Calculated properties

1. m-phase Hf0.5Zr0.5O2 (P21/c) containing strontium at 6.25% and tantalum at 12.5% of all cations, 0 GPa, Hf13Zr13Ta4Sr2O64 quasirandom supercell, single configuration: r2SCAN+rVV10 mean Bader charge of Ta 3.02 e, mean Bader charge of Hf 2.72 e, mean Bader charge of Zr 2.68 e, mean Bader charge of Sr 1.58 e, mean Bader charge of O -1.34 e
2. Al(N,N'-diisopropylacetamidinate)I2* → AlI2* + N,N'-diisopropylacetamidinate* on Al-terminated Ni2Al3(10-11), iPr-amd: N,N'-diisopropylacetamidinate: RPBE//rev-vdW-DF2 (remark: this method puts whole depositions too far uphill) reaction energy (each species adsorbed separately) -1.24 eV
3. zinc-blende indium phosphide (No. 216), beryllium-phosphorus pair (Be(In)–P(In)), charge -1, Cs symmetry, local vibrational mode: the 8th highest of 13 found about its light atoms, mostly of atoms other than the defect's Be and P, in a phonon gap: r²SCAN (remark: further local modes may be missing; the cell may be too small) share of the mode's kinetic energy (on the defect's Be) 0.04, share of the mode's kinetic energy (on a P 2.24 Å from the defect's Be, the lower in share of 2 such) 0.03, share of the mode's kinetic energy (on the defect's P) 0.02
4. interstitial B at the coincidence interface of Si-terminated CoSi2(111) with N-terminated wurtzite AlN(000-1), one solute atom per 1.10 nm², matched at 9:13 surface cells, rotated by 13.9°, AlN strained by 0.7% and 0.7%: RPBE (remark: the same calculation in r2SCAN missed its lab check; an idealized interface, with no sites tried inside the AlN; it's nearly two separate defects in one place; may depend strongly on the coverage; on the faces it's nearly two separate defects; the conductor would break within itself first; includes a transfer of charge that parted faces wouldn't have) Rice-Wang change in the work of separation per solute atom (negative if embrittling) (solute on the AlN fracture surface) -3.38 eV
5. O vacancy with added H near the HfO2/GaN(0001) interface, Ga-face (0001) GaN/a-HfO2 interface 1, 0.8 Å into the HfO2: TASK (remark: one site in one model; one charge is only metastable; includes a wider rearrangement of the stack; the same calculation in HSE06 missed its lab check) transition level above valence band of GaN (+1/0) 4.15 eV, transition level above valence band of GaN (+1/-1) 3.20 eV
6. NH3-mediated water attack that cleaves the Si–C bond of Si(OSiH3)(OH)2-CH3 (a molecular model of a low-κ organosilicate) in aqueous solution, 3 additional explicit water molecules, 1 M etchant, associative mechanism: r2SCAN-D4/SMD//B3LYP-D4 (remark: this method missed its lab check) Gibbs energy barrier at 25 °C (largest rise from the reactants or any minimum reached first) 141.0 kJ/mol, log10 of the Eyring rate per bond in s⁻¹ (25 °C, 1 mol/L of etchant) -11.9
7. cubic cobalt (No. 225), foreign Si atom on the (111) crystal face, substitutional Si in the topmost Co layer midway between close-packed steps (type B, triangular microfacet), Si–Si spacing 7.3 Å in the step direction, unreconstructed vicinal (332) with 11.3 Å terraces: r2SCAN+rVV10 on rescaled PBEsol geometries magnetic moment of Si 0.1 μB
8. hydroxylated monoclinic HfO2(-111) with terminal and bridging OH densities of 2.3 and 2.3 nm⁻² respectively, band of the wag of CH2 bonded to C and Ga (mixed with the rock of CH3 bonded to C; 2 modes per cell) at the reacting site after the step O-H* + GaEt3 → O-GaEt2* + C2H6, 1.3 nm² supercell: r2SCAN+rVV10 (remark: such values missed their lab check in r2SCAN+rVV10; the product may have lower forms) harmonic wavenumber (intensity-weighted mean) 1217 cm-1, harmonic wavenumber with D in place of H 1008 cm-1
9. gas-phase dissociative ionization e⁻ + La(SiMe3)Cl2 → LaCl2 + SiMe3⁺ + 2 e⁻: CCSD(T)//ωB97X-D3(BJ) (remark: not checked against measurements) thermochemical threshold energy at 0 K 8.64 eV
10. monoclinic HfO2(010) sandwiched between Mo(110) electrodes with 5.6 additional O atoms/nm², added Y atom (bonded to 6 O at 2.16 to 2.33 Å and 1 Mo at 3.56 Å; 3.0 Å into the monoclinic HfO2(010) from the electrode's outer plane) at Y on Hf's site (3.0 Å into the monoclinic HfO2(010) from the electrode's outer plane) in a stack: PBEsol ΔSCF on r2SCAN geometries (remark: atoms' shifts narrowly missed their lab check; one small model of the interface; atoms move off their sites; the oxide's binding energies are probably too high) difference of the Y 3d binding energy from that of gaseous YF3 (the solid's counted from the Fermi level, and the gas's from the vacuum level) -8.78 eV
11. a-In-Zn-O (cation ratio In:Zn = 2:1), O atom (bonded to 3 In and 1 Zn at 2.01 to 2.26 Å), pristine structure from quench run 6: LAK on r2SCAN geometries (remark: such values missed their lab check; a learned potential made the glass) quadrupole coupling C_Q of ¹⁷O 2.04 MHz
12. amorphous InGaZnO_x (In/Ga/Zn molar ratio 2/1/3), Zn atom (bonded to 4 O; 2.92 Å from the defect) at an O vacancy holding one H (charge +1; as H on metal; the missing O was bonded to 2 In, 1 Ga and 1 Zn; nearest metals Ga at 1.7 Å, In at 2.2 Å, In at 2.5 Å, Zn at 2.5 Å and Ga at 3.2 Å): r²SCAN (remark: such values missed their lab check; a learned potential made the glass) quadrupole coupling C_Q of ⁶⁷Zn -20.2 MHz, field-gradient asymmetry η 0.54
13. α-cristobalite SiO2(101) surface with 4.9 single silanol groups per nm², band of the symmetric Sn-N stretch of N bonded to two C and Sn (mixed with the skeletal bend at N bonded to two C and Sn; one mode per cell) at the reacting site after the step O-SiMe3* + Sn(NMe2)4 → O-Sn(NMe2)3* + SiMe3(NMe2) (earlier: SiMe3(NMe2) binds at O-H and loses NMe2 as HNMe2), 1.6 nm² supercell: r2SCAN+rVV10 (remark: not checked against measurements; the product may have lower forms) infrared intensity (per cell, field normal to the surface) 0.5 km/mol
14. amorphous In-Zn oxide (In:Zn = 1:5), O atom (bonded to 2 In and 2 Zn; 3.24 Å from the defect) at an O vacancy with one H 2.6 Å away (charge +1; as H on metal; the missing O was bonded to 1 In and 3 Zn; the metals nearest to the vacant site are Zn at 2.4 Å, Zn at 2.6 Å, Zn at 2.7 Å, In at 2.9 Å and Zn at 3.1 Å): HSE06 on r2SCAN geometries (remark: such values missed their lab check; a learned potential made the glass; includes a lasting rearrangement of the glass) quadrupole coupling C_Q of ¹⁷O 3.44 MHz
15. α-aluminum oxide (No. 167), carbon-silicon pair (C(O)–Si(Al)), ground-state configuration in each charge state: DD-r2SCAN (remark: not checked against measurements) relaxation volume (charge 0) 2.7 Å³
16. unsupported 6-cation-layer Hf0.5Zr0.5O2 (100) slab cleaved from the antipolar Pbca phase, 10.0 x 5.2 x 5.1 Å reference cell for hkl, interleaved Hf and Zr planes, top and bottom surfaces each with 1 NH3 adsorbed per 27 Å² cell: r2SCAN+rVV10 (remark: not checked against measurements) surface stress along the cell's 5.06 Å edge (positive if tensile) -2.24 N/m, surface stress perpendicular to the cell's 5.06 Å edge (positive if tensile) 0.35 N/m, magnitude of the shear surface stress along the cell's 5.06 Å edge 0.56 N/m
17. single hafnium adatom at the B-type step edge, with its triangular microfacet, on copper (111): r2SCAN+rVV10 (remark: the adatom is metastable, as it's lower once it enters or rearranges the surface) distance to the nearest Cu atom (at the step's foot) 2.53 Å, Bader charge (at the step's foot) 1.30 e, magnitude of its Hirshfeld spin moment (at the step's foot) 0.00 μB
18. hexagonal titanium (No. 194), Ar(i) migration, (001) plane, fastest direction, P_Ar = 1 bar, dilute-solution assumption, ignoring compound formation: PBEsol + harmonic transition-state theory on rescaled r2SCAN geometries and vibrations (remark: not checked against measurements) log10 of the permeability in atoms/(m s) (100 °C) -73.0, log10 of the permeability in atoms/(m s) (400 °C) -33.3, log10 of the permeability in atoms/(m s) (800 °C) -14.8
19. breakdown of CCHCHCHCCHCHC already adsorbed on platinum (111) into CHCHCCHCHCHC* and adsorbed C: optB88-vdW//rev-vdW-DF2 (remark: not checked against measurements) reaction energy (each species adsorbed separately) 0.02 eV
20. amorphous In-Ga-Zn oxide (In:Ga:Zn = 1:1:4), O atom (bonded to 1 In and 3 Zn at 1.96 to 2.09 Å), defect-free, quenched sample 6: LAK on r2SCAN geometries (remark: such values missed their lab check; a learned potential made the glass) quadrupole coupling C_Q of ¹⁷O -2.68 MHz
21. CoCp2 adsorbed on bare Al(111), molecular adsorbate, areal density 0.91 nm⁻²: r2SCAN+rVV10 work function change on adsorption -1.14 eV, magnitude of the adsorbate's Hirshfeld spin moment 0.71 μB
22. one Se atom on a free-standing hexagonal BN monolayer with one N atom and its three nearest neighbours removed and the 6 atoms at the pore edge replaced by O: r2SCAN+rVV10 (remark: r2SCAN+rVV10 missed the one such barrier measured; the atom probably desorbs more easily than it passes) barrier to pass through the sheet from where it lands 1.32 eV
23. silicon-I, bismuth–vacancy pair (Bi(Si)–V(Si)), ground-state configuration in each charge state: HSE06 (remark: the spin is unsure; it may have changed its form; a charge isn't stable at this strain) transition level above the valence band top at -2% biaxial strain in the (001) plane in the most favourable orientation (+1/0) -0.207 eV
24. a-In-Ga-O (cation ratio In:Ga = 1:2), O atom (bonded to 2 In and 1 Ga; 2.91 Å from the defect) at an O vacancy holding two H (charge +2; as one H on metal and a hydroxyl; the missing O was bonded to 2 In and 1 Ga; nearest metals Ga at 1.9 Å, In at 2.7 Å, Ga at 3.0 Å, Ga at 3.2 Å and In at 3.4 Å): r²SCAN (remark: such values missed their lab check; a learned potential made the glass) quadrupole coupling C_Q of ¹⁷O 5.92 MHz, field-gradient asymmetry η 0.27
25. monoclinic IGZO (No. 10), gallium-site rhodium, Ga and Zn ordered in rows, charge 0, spin 1, about Cs symmetry, nucleus: O with 2 Zn at 1.96 to 1.97 Å, 1 Rh at 2.02 Å and 1 Ga at 2.08 Å, 2.02 Å from the atom with the most spin: r2SCAN on HSE06 geometries (remark: in a test radical the isotropic part was over 25% off the all-electron value) isotropic ¹⁷O hyperfine coupling a -35.6 MHz, axial ¹⁷O hyperfine coupling b (A∥ = a + 2b) 8.20 MHz
26. reaction Ru(cymene)(tmm)* → Ru(cyclo[C(CH(CH3)2)CHCHC(CH2)CHCH])(tmm)* + H* on Ru(0001) precovered with 5.0 O per nm², 1.59 nm² cell, cymene: p-cymene, tmm: trimethylenemethane: harmonic transition-state theory on RPBE//rev-vdW-DF2 (remark: any barrier to entering the layer is left out; may be too fast, as any rise to the separated fragments isn't counted) log10 of the reaction probability per collision from the gas (300 °C, if the layer doesn't block it) -22.1
27. c-boron nitride, boron-site cobalt, charge 0, spin 1, about Cs symmetry, nucleus: N with 3 B at 1.51 to 1.53 Å and 1 Co at 1.79 Å, 1.79 Å from the atom with the most spin: HSE06 isotropic ¹⁴N hyperfine coupling a 4.62 MHz, axial ¹⁴N hyperfine coupling b (A∥ = a + 2b) 3.02 MHz, quadrupole coupling eQVzz/h of ¹⁴N -1.31 MHz, field-gradient asymmetry η 0.18, net spin on the atom (in its Voronoi cell) 0.098 electrons, net s spin on the atom (in its PAW sphere) 0.004 electrons
28. CuAu-I ordered In0.5Ga0.5As (No. 115), beryllium-vacancy pair (Be(Ga)–V(As)), In and Ga in alternate (001) planes (the real alloy is mostly random), charge +2, Cs symmetry, local vibrational mode: the 2nd highest of 3: PBEsol at r2SCAN's lattice harmonic wavenumber (64-site cell, one k-point) 524 cm-1
29. a-Ga-Zn-O (cation ratio Ga:Zn = 1:2), Zn atom (bonded to 4 O at 1.89 to 2.12 Å), pristine structure from quench run 7: r2SCAN with semicore states (remark: such values missed their lab check; a learned potential made the glass) quadrupole coupling C_Q of ⁶⁷Zn 20.6 MHz
30. protonolysis reaction Al(CH3)2Cl + (CH3)2NNH2 → Al(CH3N(CH3)NH)(CH3)Cl + CH4 in the gas phase: r2SCAN-D4//ωB97X-D3(BJ) (remark: the same calculation in ωB97M-V missed its lab check on activation energies) activation enthalpy at 298 K (from separated reactants, singlet path) -11.0 kJ/mol
31. amorphous GeS2, reaction Ge-S + H2S → Ge-SH + H-S of one molecule with one Ge-S bond, at one 2.14 Å bond picked for a low transition state, with the attacked Ge bonded to 3 S, and the leaving S to 2 Ge at an angle of 100° to the bond: PBE0-D3(BJ) on r2SCAN+rVV10 geometries (remark: a learned potential made the glass) calculated gap of the cell at Γ (before the molecule comes) 2.79 eV, calculated gap of the cell at Γ (with the molecule beside it, before it reacts) 3.06 eV
32. gas-phase dissociative ionization e⁻ + Ta(vinyl)Cl4 → TaCl4⁺ + C2H3 + 2 e⁻: CCSD(T)//ωB97X-D3(BJ) (remark: not checked against measurements) thermochemical threshold energy at 0 K 9.87 eV